First-principles data

HSE06 with spin–orbit coupling predicts that Al0.875Ga0.125As0.875P0.125/GaAs0.75P0.25 on GaAs(001) has a CBO (GaAs₀.₇₅P₀.₂₅ − Al₀.₈₇₅Ga₀.₁₂₅As₀.₈₇₅P₀.₁₂₅) of 0.0287 eV, a VBO (Al₀.₈₇₅Ga₀.₁₂₅As₀.₈₇₅P₀.₁₂₅ − GaAs₀.₇₅P₀.₂₅) of -0.486 eV, a theoretical energy gap of Al₀.₈₇₅Ga₀.₁₂₅As₀.₈₇₅P₀.₁₂₅ of 1.96 eV and a theoretical energy gap of GaAs₀.₇₅P₀.₂₅ of 1.51 eV.

HSE06 with spin–orbit coupling gives an AlAs₀.₅₆₂₅Sb₀.₄₃₇₅/In₀.₈₇₅Al₀.₁₂₅As heterostructure on InP(001) a CBO (In₀.₈₇₅Al₀.₁₂₅As − AlAs₀.₅₆₂₅Sb₀.₄₃₇₅) of -0.840 eV, a VBO (AlAs₀.₅₆₂₅Sb₀.₄₃₇₅ − In₀.₈₇₅Al₀.₁₂₅As) of -0.113 eV, a theoretical energy gap of AlAs₀.₅₆₂₅Sb₀.₄₃₇₅ of 1.55 eV and a theoretical energy gap of In₀.₈₇₅Al₀.₁₂₅As of 0.600 eV.

a dielectric-dependent hybrid with spin–orbit coupling predicts that a β-In₀.₅Ga₁.₅O₃/β-In₀.₂₅Ga₁.₇₅O₃ heterostructure on β-In₀.₂₅Ga₁.₇₅O₃(001) has a CBO (β-In₀.₂₅Ga₁.₇₅O₃ − β-In₀.₅Ga₁.₅O₃) of 0.127 eV, a theoretical energy gap of β-In₀.₅Ga₁.₅O₃ of 4.56 eV and a theoretical energy gap of β-In₀.₂₅Ga₁.₇₅O₃ of 4.74 eV.

HSE06 with spin–orbit coupling predicts that an Al₀.₁₈₇₅Ga₀.₈₁₂₅N/In₀.₁₈₇₅Ga₀.₈₁₂₅N heterostructure on Al₀.₁₈₇₅Ga₀.₈₁₂₅N(0001) has a CBO (In₀.₁₈₇₅Ga₀.₈₁₂₅N − Al₀.₁₈₇₅Ga₀.₈₁₂₅N) of -0.767 eV and a theoretical energy gap of Al₀.₁₈₇₅Ga₀.₈₁₂₅N of 3.60 eV.

HSE06 with spin–orbit coupling predicts that a Zn₀.₅₆₂₅Mg₀.₄₃₇₅S/ZnSe heterostructure on GaAs(110) has a CBO (ZnSe − Zn₀.₅₆₂₅Mg₀.₄₃₇₅S) of -0.181 eV, a VBO (Zn₀.₅₆₂₅Mg₀.₄₃₇₅S − ZnSe) of -0.920 eV, a theoretical energy gap of Zn₀.₅₆₂₅Mg₀.₄₃₇₅S of 3.42 eV and a theoretical energy gap of ZnSe of 2.32 eV.

HSE06 with spin–orbit coupling predicts that an In₀.₈₇₅Al₀.₁₂₅As₀.₃₇₅P₀.₆₂₅/In₀.₈₁₂₅Ga₀.₁₈₇₅As₀.₅P₀.₅ heterostructure on InP(001) has a CBO (In₀.₈₁₂₅Ga₀.₁₈₇₅As₀.₅P₀.₅ − In₀.₈₇₅Al₀.₁₂₅As₀.₃₇₅P₀.₆₂₅) of -0.167 eV, a VBO (In₀.₈₇₅Al₀.₁₂₅As₀.₃₇₅P₀.₆₂₅ − In₀.₈₁₂₅Ga₀.₁₈₇₅As₀.₅P₀.₅) of -0.116 eV, a theoretical energy gap of In₀.₈₇₅Al₀.₁₂₅As₀.₃₇₅P₀.₆₂₅ of 1.22 eV and a theoretical energy gap of In₀.₈₁₂₅Ga₀.₁₈₇₅As₀.₅P₀.₅ of 0.938 eV.

HSE06 with spin–orbit coupling gives an In₀.₃₁₂₅Al₀.₃₁₂₅Ga₀.₃₇₅As₀.₆₂₅Sb₀.₃₇₅/In₀.₈₇₅Al₀.₁₂₅As heterostructure on InAs(001) a CBO (In₀.₈₇₅Al₀.₁₂₅As − In₀.₃₁₂₅Al₀.₃₁₂₅Ga₀.₃₇₅As₀.₆₂₅Sb₀.₃₇₅) of -0.463 eV, a VBO (In₀.₃₁₂₅Al₀.₃₁₂₅Ga₀.₃₇₅As₀.₆₂₅Sb₀.₃₇₅ − In₀.₈₇₅Al₀.₁₂₅As) of 0.288 eV, a theoretical energy gap of In₀.₃₁₂₅Al₀.₃₁₂₅Ga₀.₃₇₅As₀.₆₂₅Sb₀.₃₇₅ of 0.662 eV and a theoretical energy gap of In₀.₈₇₅Al₀.₁₂₅As of 0.487 eV.

a dielectric-dependent hybrid with spin–orbit coupling predicts that a β-Al₀.₂₅In₀.₂₅Ga₁.₅O₃/β-Al₁.₅Ga₀.₅O₃ heterostructure on β-Al₀.₅Ga₁.₅O₃(001) has a CBO (β-Al₁.₅Ga₀.₅O₃ − β-Al₀.₂₅In₀.₂₅Ga₁.₅O₃) of 1.29 eV, a theoretical energy gap of β-Al₀.₂₅In₀.₂₅Ga₁.₅O₃ of 5.11 eV and a theoretical energy gap of β-Al₁.₅Ga₀.₅O₃ of 6.75 eV.

HSE06 with spin–orbit coupling gives a Si₀.₁₂₅Ge₀.₈₇₅/Si₀.₆₈₇₅Ge₀.₃₁₂₅ heterostructure on Si₀.₁₂₅Ge₀.₈₇₅(001) a CBO (Si₀.₆₈₇₅Ge₀.₃₁₂₅ − Si₀.₁₂₅Ge₀.₈₇₅) of -0.521 eV, a VBO (Si₀.₁₂₅Ge₀.₈₇₅ − Si₀.₆₈₇₅Ge₀.₃₁₂₅) of 0.311 eV, a theoretical energy gap of Si₀.₁₂₅Ge₀.₈₇₅ of 0.859 eV and a theoretical energy gap of Si₀.₆₈₇₅Ge₀.₃₁₂₅ of 0.649 eV.

HSE06 with spin–orbit coupling predicts that a GaAs₀.₈₇₅P₀.₁₂₅/GaAs₀.₇₅P₀.₂₅ heterostructure on AlAs(001) has a CBO (GaAs₀.₇₅P₀.₂₅ − GaAs₀.₈₇₅P₀.₁₂₅) of 0.0679 eV, a VBO (GaAs₀.₈₇₅P₀.₁₂₅ − GaAs₀.₇₅P₀.₂₅) of 0.0348 eV, a theoretical energy gap of GaAs₀.₈₇₅P₀.₁₂₅ of 1.37 eV and a theoretical energy gap of GaAs₀.₇₅P₀.₂₅ of 1.47 eV.

HSE06 with spin–orbit coupling predicts that a GaAs/GaP heterostructure on In₀.₁₈₇₅Al₀.₈₁₂₅P(001) has a CBO (GaP − GaAs) of -0.000898 eV, a VBO (GaAs − GaP) of 0.505 eV, a theoretical energy gap of GaAs of 1.41 eV and a theoretical energy gap of GaP of 1.91 eV.

HSE06 with spin–orbit coupling gives an In₀.₁₂₅Al₀.₈₇₅As/AlAs heterostructure on AlAs₀.₈₇₅Sb₀.₁₂₅(001) a CBO (AlAs − In₀.₁₂₅Al₀.₈₇₅As) of -0.0958 eV, a VBO (In₀.₁₂₅Al₀.₈₇₅As − AlAs) of 0.0631 eV, a theoretical energy gap of In₀.₁₂₅Al₀.₈₇₅As of 1.93 eV and a theoretical energy gap of AlAs of 1.90 eV.

HSE06 with spin–orbit coupling predicts that an AlAs₀.₆₂₅P₀.₃₇₅/GaP heterostructure on GaP(001) has a CBO (GaP − AlAs₀.₆₂₅P₀.₃₇₅) of 0.552 eV, a VBO (AlAs₀.₆₂₅P₀.₃₇₅ − GaP) of -0.108 eV, a theoretical energy gap of AlAs₀.₆₂₅P₀.₃₇₅ of 1.77 eV and a theoretical energy gap of GaP of 2.22 eV.

HSE06 with spin–orbit coupling predicts that a Ge/Si₀.₂₅Ge₀.₇₅ heterostructure on Ge(110) has a CBO (Si₀.₂₅Ge₀.₇₅ − Ge) of -0.0311 eV, a VBO (Ge − Si₀.₂₅Ge₀.₇₅) of 0.165 eV, a theoretical energy gap of Ge of 0.716 eV and a theoretical energy gap of Si₀.₂₅Ge₀.₇₅ of 0.850 eV.

a dielectric-dependent hybrid with spin–orbit coupling gives a β-Al₀.₇₅Ga₁.₂₅O₃/β-Ga₂O₃ heterostructure on β-Al₀.₇₅Ga₁.₂₅O₃(010) a CBO (β-Ga₂O₃ − β-Al₀.₇₅Ga₁.₂₅O₃) of -0.800 eV, a theoretical energy gap of β-Al₀.₇₅Ga₁.₂₅O₃ of 5.97 eV and a theoretical energy gap of β-Ga₂O₃ of 5.20 eV.

a dielectric-dependent hybrid with spin–orbit coupling gives a β-Al₀.₇₅Ga₁.₂₅O₃/β-Al₁.₅Ga₀.₅O₃ heterostructure on β-Al₀.₇₅Ga₁.₂₅O₃(2̄01) a CBO (β-Al₁.₅Ga₀.₅O₃ − β-Al₀.₇₅Ga₁.₂₅O₃) of 0.653 eV, a theoretical energy gap of β-Al₀.₇₅Ga₁.₂₅O₃ of 5.95 eV and a theoretical energy gap of β-Al₁.₅Ga₀.₅O₃ of 6.86 eV.

HSE06 with spin–orbit coupling predicts that an Al₀.₄₃₇₅Ga₀.₅₆₂₅As/Ge heterostructure on Al₀.₃₁₂₅Ga₀.₆₈₇₅As(110) (remark: this method failed a lab check: barrier for electrons) has a CBO (Ge − Al₀.₄₃₇₅Ga₀.₅₆₂₅As) of -0.329 eV.

HSE06 with spin–orbit coupling predicts that InAs/InAs0.625P0.375 on InAs(001) has a CBO (InAs₀.₆₂₅P₀.₃₇₅ − InAs) of 0.167 eV, a VBO (InAs − InAs₀.₆₂₅P₀.₃₇₅) of 0.0908 eV, a theoretical energy gap of InAs of 0.300 eV and a theoretical energy gap of InAs₀.₆₂₅P₀.₃₇₅ of 0.558 eV.

HSE06 with spin–orbit coupling predicts that Al0.9375Ga0.0625P/GaP on GaAs0.5P0.5(110) has a CBO (GaP − Al₀.₉₃₇₅Ga₀.₀₆₂₅P) of 0.505 eV, a VBO (Al₀.₉₃₇₅Ga₀.₀₆₂₅P − GaP) of -0.570 eV, a theoretical energy gap of Al₀.₉₃₇₅Ga₀.₀₆₂₅P of 2.17 eV and a theoretical energy gap of GaP of 2.10 eV.

HSE06 with spin–orbit coupling predicts that In0.3125Al0.6875As0.3125P0.6875/In0.0625Al0.5Ga0.4375As0.8125P0.1875 on In0.125Ga0.875As(001) has a CBO (In₀.₀₆₂₅Al₀.₅Ga₀.₄₃₇₅As₀.₈₁₂₅P₀.₁₈₇₅ − In₀.₃₁₂₅Al₀.₆₈₇₅As₀.₃₁₂₅P₀.₆₈₇₅) of 0.244 eV, a VBO (In₀.₃₁₂₅Al₀.₆₈₇₅As₀.₃₁₂₅P₀.₆₈₇₅ − In₀.₀₆₂₅Al₀.₅Ga₀.₄₃₇₅As₀.₈₁₂₅P₀.₁₈₇₅) of -0.354 eV, a theoretical energy gap of In₀.₃₁₂₅Al₀.₆₈₇₅As₀.₃₁₂₅P₀.₆₈₇₅ of 1.96 eV and a theoretical energy gap of In₀.₀₆₂₅Al₀.₅Ga₀.₄₃₇₅As₀.₈₁₂₅P₀.₁₈₇₅ of 1.85 eV.

HSE06 with spin–orbit coupling predicts that a Si₀.₉₆₈₇₅Ge₀.₀₃₁₂₅/Si₀.₁₅₆₂₅Ge₀.₈₄₃₇₅ heterostructure on Si(001) has a CBO (Si₀.₁₅₆₂₅Ge₀.₈₄₃₇₅ − Si₀.₉₆₈₇₅Ge₀.₀₃₁₂₅) of 0.306 eV, a VBO (Si₀.₉₆₈₇₅Ge₀.₀₃₁₂₅ − Si₀.₁₅₆₂₅Ge₀.₈₄₃₇₅) of -0.851 eV, a theoretical energy gap of Si₀.₉₆₈₇₅Ge₀.₀₃₁₂₅ of 1.10 eV and a theoretical energy gap of Si₀.₁₅₆₂₅Ge₀.₈₄₃₇₅ of 0.552 eV.

HSE06 with spin–orbit coupling predicts that an In₀.₁₈₇₅Ga₀.₈₁₂₅As/In₀.₁₈₇₅Al₀.₂₅Ga₀.₅₆₂₅As heterostructure on GaAs(001) has a CBO (In₀.₁₈₇₅Al₀.₂₅Ga₀.₅₆₂₅As − In₀.₁₈₇₅Ga₀.₈₁₂₅As) of 0.257 eV, a VBO (In₀.₁₈₇₅Ga₀.₈₁₂₅As − In₀.₁₈₇₅Al₀.₂₅Ga₀.₅₆₂₅As) of 0.137 eV, a theoretical energy gap of In₀.₁₈₇₅Ga₀.₈₁₂₅As of 1.03 eV and a theoretical energy gap of In₀.₁₈₇₅Al₀.₂₅Ga₀.₅₆₂₅As of 1.43 eV.

HSE06 with spin–orbit coupling gives a GaAs₀.₉₃₇₅P₀.₀₆₂₅/Ge₀.₉₃₇₅Sn₀.₀₆₂₅ heterostructure on Ge(110) (remark: this method failed a lab check: barrier for electrons) a CBO (Ge₀.₉₃₇₅Sn₀.₀₆₂₅ − GaAs₀.₉₃₇₅P₀.₀₆₂₅) of -0.122 eV.

HSE06 with spin–orbit coupling gives an In₀.₁₈₇₅Al₀.₆₂₅Ga₀.₁₈₇₅As/Al₀.₆₈₇₅Ga₀.₃₁₂₅As₀.₈₁₂₅Sb₀.₁₈₇₅ heterostructure on GaAs(001) a CBO (Al₀.₆₈₇₅Ga₀.₃₁₂₅As₀.₈₁₂₅Sb₀.₁₈₇₅ − In₀.₁₈₇₅Al₀.₆₂₅Ga₀.₁₈₇₅As) of -0.0683 eV, a VBO (In₀.₁₈₇₅Al₀.₆₂₅Ga₀.₁₈₇₅As − Al₀.₆₈₇₅Ga₀.₃₁₂₅As₀.₈₁₂₅Sb₀.₁₈₇₅) of -0.246 eV, a theoretical energy gap of In₀.₁₈₇₅Al₀.₆₂₅Ga₀.₁₈₇₅As of 1.83 eV and a theoretical energy gap of Al₀.₆₈₇₅Ga₀.₃₁₂₅As₀.₈₁₂₅Sb₀.₁₈₇₅ of 1.52 eV.